## the gas-phase reaction B(NMe2)(OiPr)2 → B(OiPr)2 + NMe2
a collision-limit estimate on r2SCAN-D4//PBE0-D3(BJ) results
remark: not checked against measurements
log₁₀ of the upper-bound high-pressure-limit rate coefficient in s⁻¹ at 200 °C: -27.3
log₁₀ of the upper-bound high-pressure-limit rate coefficient in s⁻¹ at 300 °C: -18.9
log₁₀ of the upper-bound high-pressure-limit rate coefficient in s⁻¹ at 400 °C: -13.1

## gas-phase reaction AlCl2(OtBu) → AlCl(OtBu) + Cl
a collision-limit estimate on r2SCAN-D4//PBE0-D3(BJ) results
remark: not checked against measurements
log₁₀ of the upper-bound high-pressure-limit rate coefficient in s⁻¹ at 200 °C: -36.0
log₁₀ of the upper-bound high-pressure-limit rate coefficient in s⁻¹ at 300 °C: -26.8
log₁₀ of the upper-bound high-pressure-limit rate coefficient in s⁻¹ at 400 °C: -20.3

## gas-phase reaction Ag(OEt) → Ag + OEt
a collision-limit estimate on ωB97M-V//PBE0-D3(BJ) results
remark: not checked against measurements
log₁₀ of the upper-bound high-pressure-limit rate coefficient in s⁻¹ at 200 °C: -3.7
log₁₀ of the upper-bound high-pressure-limit rate coefficient in s⁻¹ at 300 °C: -0.2
log₁₀ of the upper-bound high-pressure-limit rate coefficient in s⁻¹ at 400 °C: 2.3

## gas-phase reaction W(O)Et4 → W(O)Et3 + Et
a collision-limit estimate on r2SCAN-D4//PBE0-D3(BJ) results
remark: not checked against measurements
log₁₀ of the upper-bound high-pressure-limit rate coefficient in s⁻¹ at 200 °C: 3.3
log₁₀ of the upper-bound high-pressure-limit rate coefficient in s⁻¹ at 300 °C: 6.4
log₁₀ of the upper-bound high-pressure-limit rate coefficient in s⁻¹ at 400 °C: 8.6